Calculated properties

Q: What does PET-OMAD-S (machine-learned potential) give for HgIn2Se4 (I-4)?
A: The bulk modulus is 28 GPa.

Task: estimate the DFT-r2SCAN result for Al2ZnAgLa (I-4m2).
Answer: resistivity from phonons at 300 K (in the basal plane) 16.14 μΩ cm, resistivity from phonons at 300 K (along c) 13.74 μΩ cm, electron-phonon coupling constant λ 0.360 and electrons' mean free path at 300 K 9.672 nm